LAK on r2SCAN geometries gives an In atom (bonded to 6 O; 3.90 Å from the defect) at an O vacancy holding one H (charge +1; as H on metal; the missing O was bonded to 1 In, 1 Ga and 2 Zn; nearest metals Zn at 1.7 Å, Zn at 1.8 Å, Ga at 2.1 Å, In at 3.0 Å and Zn at 3.2 Å) in non-crystalline InGaZnO4 formed by cooling at 3 kelvin per picosecond (remark: such values missed their lab check, which had only other elements; a learned potential made the glass; includes a lasting rearrangement of the glass) a ¹¹⁵In quadrupolar coupling constant C_Q of -213 MHz.